Calculated properties

- t-Hf0.5Zr0.5O2 (101) slab in vacuum (P42/nmc, 5 cation layers), top and bottom each with 2 replacement(s) of one O by 2 F per 45 Å² cell, alternating atomic layers of Hf and Zr, (hkl) in the 3.6 × 3.6 × 5.2 Å setting: one-shot HSE06 on r²SCAN+rVV10 orbitals and geometries (remark: not checked against measurements; the k-mesh can miss a band edge) electron affinity from the bulk band edge for the surface with the higher vacuum level 3.85 eV, electron affinity from the bulk CBM at the surface with the lower vacuum level 3.82 eV
- freestanding ZrO2 membrane with (011) faces and 8 cation layers, derived from the monoclinic P21/c polymorph, surface excess of 1 O per 38 Å² on each side, as peroxo species: r²SCAN+rVV10 (remark: not checked against measurements; the k-mesh can miss a band edge) χ (bulk CBM, two-surface average) 3.10 eV
- freestanding HfO2 membrane with (-111) faces and 8 cation layers, derived from the monoclinic P21/c polymorph, O → 2 F substitution, 4 per 44 Å² on each side: one-shot HSE06 on r²SCAN+rVV10 orbitals and geometries (remark: not checked against measurements; the k-mesh can miss a band edge) χ (bulk CBM, two-surface average) 4.96 eV